Computed values

HNMe2 adsorbed on GaN(0001), with three Cl for every four top Ga atoms, adsorbed as the whole molecule, 0.95 per square nanometre by rev-vdW-DF2//r2SCAN+rVV10 (remark: not checked against measurements; the slab has an unscreened polarization field) => adsorbate binding energy E$_{b}$ (more negative = stronger binding) -0.30 eV